| Formula | Space group | Case | Functional | Remark | Surface energy [J/m²] |
|---|---|---|---|---|---|
| Hf₃Rh₂NiGa₃ | #189 | (101̄0) surface plane, 18.4 Å film | DFT (PBEsol) | - | 2.28 |
| In₅GaP₆ | #5 | (100) surface plane, 12.3 Å film | MS0 | doubtful: it includes the strain energy of another functional's geometry | 0.70 |
| MgHf₂In₃ | #123 | (110) surface plane, 6.6 Å film | DFT (PBEsol) | - | 1.21 |
| NaO | #71 | (010) surface plane, 4.8 Å film | DFT-LDA | doubtful: it includes the strain energy of another functional's geometry | 0.52 |